First-principles data

| formula | space group | method | result |
|---|---|---|---|
| Rb2YNp3O12 | P-1 | r²SCAN+U | net moment 0.0 μB/atom |
| cesium zinc scandium fluoride (Cs2Zn3ScF12) | R-3m, rhombohedral | r2SCAN | permittivity at 633 nm (ε1) 1.6; permittivity at 633 nm (ε2) 0.57 |
| Eu2ScSbO6 | Fm-3m, cubic | r2SCAN | electrons per atom (filled shells, Sb 5s) 0.6; band centre from the valence band top (filled shells, Sb 5s) -11.38 eV; electrons per atom (filled shells, Sb 5p) 1.0; band centre from the valence band top (filled shells, Sb 5p) -8.27 eV; electrons per atom (filled shells, O 2p) 5.0; band centre from the valence band top (filled shells, O 2p) -5.86 eV |
| Sc-In-Sn compound Sc2InSn3 | I41/amd, tetragonal | r2SCAN | reflectance (450 nm) 57 %; reflectance (550 nm) 59 %; reflectance (633 nm) 59 %; reflectance (650 nm) 60 % |
| Rb3In(IO3)6 | P-1, triclinic | r2SCAN | shear modulus 19.4 GPa; Young's modulus 47.7 GPa; Poisson ratio 0.23; density 4.82 g/cm³; hydrostatic bulk modulus 28.6 GPa; universal anisotropy index 0.28 |
| Sr-Sc-Pt-Al compound Sr2ScPt4Al3 | P-4m2, tetragonal | r2SCAN | unscreened plasma energy of free electrons 3.91 eV; least unscreened plasma energy over polarisations 2.33 eV; lowest plasmon 11.79 eV; plasmonic quality −ε1/ε2 at 633 nm 0.66; sunlight absorbed by an opaque piece 39 %; daylight through a 10 nm film 40 % |
| Nb-Pd-Ga compound NbPdGa2 | P4/mmm, tetragonal | r2SCAN | states at the Fermi level 0.41 per eV per atom |
| C30H30Dy2N2O16 | P-1, triclinic | r²SCAN+rVV10 | volume 10 Å³/atom |
| Ca-Fe-Al compound CaFe6Al6 | Immm, orthorhombic | r2SCAN | states at the Fermi level per eV per atom of its element (Ca 3d) 0.37; states at the Fermi level per eV per atom of its element (Fe 3d) 0.58; states at the Fermi level per eV per atom of its element (Al 3p) 0.24 |
| NaPr(SeO4)2 | P-1, triclinic | r2SCAN | elastic constant (C44) 14.2 GPa; elastic constant (C55) 19.9 GPa; elastic constant (C66) 27.6 GPa; elastic constant (C14) -4.8 GPa; elastic constant (C15) -6.9 GPa; elastic constant (C16) 5.6 GPa |
| lutetium iron phosphide (Lu2Fe12P7) | P-6, hexagonal | r2SCAN | mean Bader charge (Lu) 1.66 e; mean Bader charge (Fe) 0.34 e; mean Bader charge (P) -1.06 e |
| MgP4O6Cl10 | P-1, triclinic | r²SCAN+rVV10 | nearest neighbours (P–O) 1.46 Å; nearest neighbours (P–Cl) 1.98 Å; nearest neighbours (Mg–O) 2.00 Å |
| Ti-Mn-Ga compound TiMnGa4 | P4/mmm, tetragonal | r2SCAN | states at the Fermi level 0.13 per eV per atom |
| FrICl6 | R-3m, rhombohedral | r²SCAN+rVV10 | field gradient Vzz (Fr) -7.60 ×10²¹ V/m²; field gradient's asymmetry (Fr) 0.00; field gradient Vzz (I) 1.46 ×10²¹ V/m²; field gradient's asymmetry (I) 0.00; quadrupole coupling size (I) 24.4 MHz; highest NQR line (I) 7.31 MHz |
| PdCu5Au6 | Cmmm | r2SCAN | reflectance (450 nm) 51 %; reflectance (550 nm) 61 %; reflectance (633 nm) 66 %; reflectance (650 nm) 68 % |
| La-In-Ga compound La12In3Ga | P4/mmm, tetragonal | r2SCAN | net moment 0.2 μB/atom |